{"compound": "InGaAlSb2As", "space_group": "C2", "method": "PBEsol", "remark": "doubtful: the gap is so narrow that the bands may be inverted", "m_e* [m₀]": 0.02}
{"compound": "monoclinic GaAl5N3P3", "space_group": "Cm", "method": "PBEsol", "calculated largest eigenvalue gap in the neighborhood of the Fermi level [eV]": 0.342, "calculated energy gap between occupied and unoccupied states [eV]": 0.342}
{"compound": "InGaAlP3", "space_group": "P3m1", "system": "(11-20) surface, 4.0 Å film", "method": "PBEsol", "average distance from each atom to its closest neighbor [Å]": 2.329, "film thickness t from the outermost nuclear positions [Å]": 2.685, "minimum interatomic distance [Å]": 2.284}
{"compound": "C2As2Te", "space_group": "P-3m1", "system": "sheet, 2 layers", "method": "PBE+D3(BJ)", "average distance from each atom to its closest neighbor [Å]": 2.070, "thickness t measured between outermost atomic centres [Å]": 15.64, "mean interlayer distance [Å]": 9.160}
{"compound": "(11-20)-oriented trigonal ordered Sc0.25In0.25Al0.5N surface", "space_group": "P3m1", "system": "6.6 Å film", "method": "B3LYP", "calculated lowest direct band-gap energy E_dir [eV]": 2.924}
{"compound": "LaYAl2O6", "space_group": "Imm2", "system": "neutral O vacancy (site 2 of 3), 60-atom cell, from the pure elements", "method": "r2SCAN", "formation enthalpy [eV]": 6.81}
{"compound": "alpha-cristobalite SiO2", "space_group": "P41212", "system": "(001) surface, 5.3 Å film", "method": "PBEsol", "average distance from each atom to its closest neighbor [Å]": 1.572, "film thickness t from the outermost nuclear positions [Å]": 3.524, "minimum interatomic distance [Å]": 1.528}
{"compound": "triclinic Al5InP3As3", "space_group": "P1", "method": "PW91", "remark": "doubtful", "m_e* [m₀]": 0.34}
{"compound": "CdZnTe2", "space_group": "Pmn21", "system": "(100) surface, 4.5 Å film", "method": "r2SCAN", "electron affinity [eV]": 2.99}
{"compound": "(11-20)-oriented rhombohedral InBP2 surface", "space_group": "R3m", "system": "5.4 Å film", "method": "optB86b-vdW", "ionization potential (IP) [eV]": 4.38}
{"compound": "monoclinic ordered MgSe0.25Te0.75", "space_group": "Cm", "method": "PBE", "a-axis lattice constant [Å]": 16.63, "lattice parameter b [Å]": 4.521, "c-axis lattice parameter [Å]": 7.818, "calculated density [g cm⁻³]": 3.579, "average distance from each atom to its closest neighbor [Å]": 2.711, "conventional-cell β [deg]": 118.0}
{"compound": "orthorhombic Ag3Zn3CdSn", "space_group": "Pmm2", "system": "point defect Sb_Sn, 1 in 4", "method": "LDA", "remark": "doubtful: it includes the strain energy of another functional's geometry", "substitutional energy [eV]": 0.34}